Calculated properties

According to r2SCAN ΔSCF, an O atom (neighbours Zn at 1.98 Å (which has 4 O), In at 2.12 Å (4 O), In at 2.12 Å (6 O), In at 2.35 Å (5 O); 3.92 Å from the defect) at interstitial H (charge -1; as H on metal; nearest metals In at 1.8 Å, In at 1.9 Å, Zn at 2.2 Å, Zn at 2.9 Å and Zn at 3.2 Å) in amorphous In-Ga-Zn oxide (In:Ga:Zn = 1:1:2) (remark: not checked against measurements; a learned potential made the glass; usually not the lowest form at this charge; includes a lasting rearrangement of the glass; without the cell's charged background, about 0.2 eV higher per unit of positive charge) has an O 1s chemical shift in binding energy, referenced to the average of all O sites in the defect-free film of -0.16 eV.

According to detailed balance with unit sticking on optB88-vdW//rev-vdW-DF2, Cl adatom on Si-terminated TaSi2(10-12) (remark: the same calculation in rev-vdW-DF2 missed its lab check on binding energies) has a log₁₀ of the desorption rate coefficient in s⁻¹ at 200 °C of -23.1, a log₁₀ of the desorption rate coefficient in s⁻¹ at 300 °C of -16.5 and a log₁₀ of the desorption rate coefficient in s⁻¹ at 400 °C of -11.9.

According to DFT (r2SCAN), the coincidence interface of Cu(111) with N-terminated TiN(111) (matched at 4:3 surface cells, rotated by 30°, TiN strained by -2.4% and -2.4%) (remark: an idealized interface) has a lowest formation energy of an interfacial Cu vacancy (against bulk Cu) of 0.26 eV and a lowest formation energy of an interfacial Cu interstitial (against bulk Cu) of 2.95 eV.

At the rev-vdW-DF2 level, an adlayer of RuCp on Ru(10-11) (simulation cell of 0.93 nm² in the surface plane) shows a work function at a coverage of 4.3 per nm² of 3.77 eV and a Δq_Bader per adsorbate (mean, negative for electron gain) at 4.3 nm⁻² of -0.04 e.

According to CCSD(T)//ωB97X-D3(BJ), the gas-phase reaction MoF6 + SiH3NHSiH3 → Mo(N(SiH3)2)F5 + HF (second reactant: a molecular model of an imide bridge; surface modeled: silicon nitride) (remark: not checked against measurements) has an enthalpy of reaction at 298 K of 2.5 kJ mol⁻¹.

According to harmonic transition-state theory on optB88-vdW//rev-vdW-DF2, the reaction NiCl2* + H* → NiCl* + HCl* on Si-terminated NiSi2(111) (remark: the same calculation in rev-vdW-DF2 missed its lab check on barriers) has a log10 of the forward rate constant in s⁻¹ at 200 °C, per site at unit coverages of -3.2, a log10 of the forward rate constant in s⁻¹ at 300 °C, per site at unit coverages of -0.3, a log10 of the forward rate constant in s⁻¹ at 400 °C, per site at unit coverages of 1.8 and a log10 kb (s⁻¹ per site, unit coverages) at 300 °C of 4.0.

According to r2SCAN+rVV10, Zn-Hf co-doped wurtzite AlN with 8.33% Zn and 8.33% Hf on the cation sites ((0001) growth plane, -1% biaxial strain, disorder represented by a single quasi-random Al40Zn4Hf4N48 supercell) has an average volume per cation of 21.39 Å^3, a c/a ratio of 1.611, a mean dimensionless internal parameter, u of 0.3819 and a σin-plane, mean (+ tensile, − compressive) of -4.4 GPa.

At the DFT (r2SCAN) level, an In atom (bonded to 6 O; 3.67 Å from the defect) at interstitial H (charge -1; as H on metal; nearest metals In at 1.9 Å, Zn at 2.1 Å, Ga at 2.1 Å, Zn at 2.3 Å and In at 3.1 Å) in a-InGaZnO4 (remark: such values missed their lab check, which had only other elements; a learned potential made the glass; usually not the lowest form at this charge) shows a ¹¹⁵In C_Q of -236 MHz and an electric field gradient asymmetry parameter of 0.75.

According to r2SCAN+rVV10, an O atom (bonded to C, and to W of the surface; accepting an H bond from O) of intact adsorbed acetylacetone (enol) on clean W(110) (at a coverage of 0.88/nm²) has a r(O-C) of 1.39 Å, an O(adsorbate)-W(surface) bond distance of 2.01 Å, a H···A hydrogen-bond length (accepted from O) of 1.65 Å and a vertical distance above the highest heavy atom of the adsorbate-free surface of 2.1 Å.

At the r2SCAN+rVV10//rev-vdW-DF2 level, an adlayer of CO on Si-terminated MnP-type RhSi(011) (axes b < a < c) (1.58 nm² cell) (remark: not checked against measurements; at best metastable in rev-vdW-DF2) shows a ΔE_ads per adsorbate (mean, 12.6 nm^-2, negative = exothermic) of -0.79 eV.

According to HSE06 ΔSCF on r2SCAN geometries, an O atom (neighbours Zn at 1.92 Å (which has 4 O), In at 2.06 Å (6 O), In at 2.13 Å (6 O), In at 2.23 Å (5 O); 3.37 Å from the defect) at an O vacancy holding one H (charge -1; as H on metal; the missing O was bonded to 1 In and 2 Ga; nearest metals Ga at 1.9 Å, In at 2.0 Å, Ga at 2.7 Å, Zn at 3.1 Å and Zn at 3.3 Å) in amorphous 2:1:1 indium-gallium-zinc oxide (remark: not checked against measurements; a learned potential made the glass; it may ionize in a larger cell; metals trap two of the electrons, and in HSE06 such forms are almost never as stable as charge +1; without the cell's charged background, about 0.2 eV higher per unit of positive charge) has an O 1s chemical shift in binding energy, referenced to the average of all O sites in the defect-free film of 0.10 eV.

At the r2SCAN-D4//ωB97X-D3(BJ) level, the dissociative (e,2e) reaction of gas-phase InCl2(OCH2CF3) leading to neutral InCl(OCH2CF3) and the Cl⁺ ion (remark: not checked against measurements) shows a thermochemical threshold Eth(0 K) of 16.71 eV.

According to DFT (r2SCAN), Au-for-Ta substitution in amorphous Ta4N5 (mean of the per-site values) (remark: not checked against measurements; a learned potential made the glass) has a substitution energy relative to bulk Au and bulk Ta of 2.84 eV.

According to dielectric-dependent range-separated hybrid r2SCAN, Ag adsorbed on free-standing single-layer h-BN has a stable charge state at midgap Fermi level of 0.00 e, a highest stable charge state of 1 e and a lowest thermodynamically stable charge state of -1 e.

According to r2SCAN+rVV10, one NO molecule in hydrogenated amorphous silicon, with 10% H (modelled as H12Si108) (remark: not checked against measurements; a learned potential made the glass; the search can miss sites where the gas takes an electron or reacts; for the intact gas, which may also react with the glass; in some cells the gas is partly an ion, which semilocal DFT favours) has an E(host + gas) − E(host) − E(free gas) at the most stable site (median of 5 cells) of -0.24 eV and an E_sol + ΔZPE (lowest-energy site, free-gas reference, negative if bound, median of 5 cells) of -0.21 eV.

According to rev-vdW-DF2, Al(CH3CH(CH2)CH3)Cl adsorbed on Al-terminated RuAl(100) has a smallest bond length between Al of the adsorbate and Ru of the surface of 2.42 Å, a minimum Al(ads)-Al(surf) bond distance of 2.79 Å, a smallest bond length between Cl of the adsorbate and Al of the surface of 2.45 Å, a length of the Al–C bond in the adsorbed state of 1.98 Å, a d(C–C) in the adsorbate of 1.53 Å and a length of the Al–Cl bond in the adsorbed state of 2.32 Å.

According to ωB97X-D3(BJ), gaseous Sn(NEtMe)3 (name: tris(ethylmethylamido)tin) has a Sn partial atomic charge (Hirshfeld) of 0.43 e, a Hirshfeld charge on each ethylmethylamido ligand of -0.14 e, a net Hirshfeld spin population at the Sn site of 0.46 and a Hirshfeld spin population on each ethylmethylamido ligand of 0.19.

According to r2SCAN+rVV10, m-phase ZrO2 (P21/c), uncompensated V_O site fraction 6.25% (fully relaxed Zr32O60 supercell) (remark: not checked against measurements) has a bulk modulus K (VRH) of 154 GPa and a GH of 87 GPa.

At the transition-state theory on RPBE with r2SCAN+rVV10's prefactor level, a single W atom adsorbed on the Cu(100) surface at a biaxial tensile strain of 1.5% (remark: not checked against measurements; functionals disagree on its spin; the prefactor is assumed, and may be tenfold off) shows an adatom-surface atom exchange rate per path at 25 °C of 7.3e+06 s⁻¹, an adatom-surface atom exchange rate per path at 100 °C of 9.4e+07 s⁻¹, an adatom-surface atom exchange rate per path at 250 °C of 1.7e+09 s⁻¹ and an adatom-surface atom exchange rate per path at 400 °C of 8.7e+09 s⁻¹.

According to hybrid DFT (HSE06), Cu_Hf in monoclinic hafnium oxide [P21/c] (charge -1, spin 1, about C1 symmetry, nucleus: Cu with 6 O at 1.92 to 2.31 Å, part of the defect and with the most spin) (remark: transition-metal guests' couplings missed their lab check; the ground state is unsure; much of the isotropic part may be the PAW potential's error; the orbital term is left out, and may be large) has an A_iso(⁶³Cu) of -295 MHz.

According to r2SCAN+rVV10, the etch step (*N)2(*NH)Si(OH) + HF(g) + HF(g) → (*N)2SiF(OH)···*NH2 + HF(g) (HF adding across the Si-N back bond (to *NH), with a second HF as the proton's relay) on β-Si3N4(0001) (OH: 6.0 nm⁻², NH: 6.0 nm⁻²) (periodic slab with a lateral area of 1.50 nm²) (remark: the surface is metastable, as it has a lower form) has a Δμ⊥ per cell (outward positive, post-step minus pre-step surface, any gas product gone) of 0.31 e Å.

At the r2SCAN with semicore states level, an In atom (bonded to 5 O at 2.05 to 2.19 Å) in amorphous 4:2:3 indium-gallium-zinc oxide (melt-quench model no. 5, without defects) (remark: such values missed their lab check, which had only other elements; a learned potential made the glass) shows a ¹¹⁵In C_Q of 210 MHz.

According to scalar-relativistic r2SCAN, an isolated pair of neutral Cs and Os atoms (lowest electronic state found) has an energy of the HOMO with the atoms 0.4 Å apart of -3.76 eV, an energy of the HOMO with the atoms 0.45 Å apart of -2.77 eV, an energy of the HOMO with the atoms 0.5 Å apart of -2.55 eV, an energy of the HOMO with the atoms 0.6 Å apart of -2.60 eV, an energy of the HOMO with the atoms 0.7 Å apart of -3.94 eV and an energy of the HOMO with the atoms 0.8 Å apart of -1.79 eV.

According to r2SCAN-D4//ωB97X-D3(BJ), the reaction SnCl2(CO)(g) + e⁻ → SnCl(CO)(g) + Cl⁻(g) (remark: not checked against measurements) has a thermochemical threshold Eth(0 K) of 0.13 eV.